When a (1 0 1)-oriented tetragonal RuNi surface (P4/mmm) (d_slab = 6.4 Å) is calculated with PBEsol, the calculated energy band gap is 0.00 eV. We ran PBEsol on orthorhombic PdPt3S4 (Fmmm) (remark: doubtful: the gap is so narrow that the bands may be crossed or inverted) and found that its calculated energy band gap is 0.14 eV. As measured, bulk AlP (phase not stated) has a band gap of 2.5 eV (rounded value). When a (11-20)-oriented wurtzite AlP surface (P63mc) (d_slab = 7.7 Å) is calculated with HSE06, the calculated energy band gap is 2.61 eV. We ran PBE+D3(BJ) on monoclinic Ag2SbPS6 (Cm) and found that its calculated energy band gap is 0.85 eV. When the (11-20) surface of In4GaP3Sb2 (R3m) (6.4 Å film) is calculated with TPSS, the calculated energy band gap is 0.41 eV. We ran PBEsol on a (11-20)-oriented rhombohedral GeSi3C3Sn surface (R3m) (d_slab = 6.7 Å) and found that its calculated energy band gap is 0.25 eV. We ran r²SCAN on a (1 1 0)-oriented cubic VCoSi surface (F-43m) (d_slab = 9.5 Å) (remark: doubtful: the gap is so narrow that the bands may be crossed or inverted) and found that its calculated energy band gap is 0.03 eV. We ran PBE0@PBE on a sheet of AlIn3Se4 (P1) (2 layers) and found that its calculated energy band gap is 2.83 eV. In experiments on bulk CdS (P63mc), the band gap is 2.45 eV (298 K). We ran HSE06@PBE on a (11-20)-oriented wurtzite CdS surface (P63mc) (d_slab = 4.2 Å) and found that its calculated energy band gap is 3.23 eV. We ran PBEsol on MgHg2Zn3O6 (C2) and found that its calculated energy band gap is 0.00 eV. We ran PBE on a (11-20)-oriented rhombohedral Pb5S4Se surface (R-3m) (d_slab = 8.4 Å) and found that its calculated energy band gap is 1.24 eV. As measured, bulk FeSi2 (β, Cmce) has a band gap of 0.86 eV (quasidirect). We ran PBE on a (1 1 1)-oriented γ-FeSi2 surface (d_slab = 9.3 Å) and found that its calculated energy band gap is 0.00 eV. We ran r²SCAN on cubic In4Sb3As (P-43m) and found that its calculated energy band gap is 0.00 eV. When a (0 0 1)-oriented orthorhombic CaBr2 surface (d_slab = 8.6 Å) is calculated with HSE06, the calculated energy band gap is 5.66 eV. Experiment gives HfSiO4 (amorphous) a band gap of 6.0 eV. When HfSiO4 (I41/amd) is calculated with PBE, the calculated energy band gap is 5.42 eV. Experiment gives Cs2O (R-3m) a band gap of 2.0 eV (n-type). We ran HSE06@PBE on a (11-20)-oriented anti-CdCl2-type Cs2O surface (R-3m) (d_slab = 4.1 Å) and found that its calculated energy band gap is 1.98 eV.